Calculated properties

According to r2SCAN ΔSCF on r2SCAN+rVV10 geometries, a surface W atom (bonded to H and 10 W, and to Si of the adsorbate; 0.1 Å above the adsorbate-free surface's top heavy atom; one of 2 alike) beside the adsorbed product of the step SiH2Cl2 → SiH2Cl* + Cl* on bare (110)-oriented tungsten surface (surface concentration Γ = 0.88 nm⁻²) (remark: its lab check passed, but had no case like this; the product may have lower forms) has a BE(W 4f7/2) relative to the Fermi edge with single-line experimental calibration of 31.13 eV, a ΔEB(W 4f7/2) relative to the substrate line of -0.26 eV, an initial-state term of ΔEB(W 4f7/2) relative to the substrate line of -0.22 eV and a relaxation contribution to the W 4f7/2 chemical shift with respect to the substrate peak of -0.04 eV.
At the PBEsol ΔSCF on r2SCAN geometries level, a W atom (bonded to 3 O at 2.06 to 2.27 Å and 5 W at 2.65 to 3.13 Å; in the electrode's outer plane) in a stack of amorphous HfO2 layer between (110)-oriented tungsten electrodes with an additional 6.2 oxygen atoms per square nanometre (remark: atoms' shifts narrowly missed their lab check; one small model of the interface; the stack has a lower, rebuilt form) shows a W 4f7/2 XPS peak position in binding energy (EF = 0, calibrated to one measured peak) of 31.61 eV, a shift in W 4f binding energy from its average over the electrode's interior tungsten atoms of 0.48 eV, an initial-state component of the tungsten 4f chemical shift from the mean peak position inside the electrode of 0.59 eV and a W 4f BE shift due to final-state effects, relative to the mean BE inside the electrode of -0.11 eV.